First-principles data

With r²SCAN with HSE06 band edges, we obtain for a barium vacancy defect (VBa) in BaAg2S2 (space group P-3m1) (at the allowed chemical potentials that minimize its formation energy) (remark: further charges may be stable) a formation energy with the Fermi level at midgap of 0.80 eV.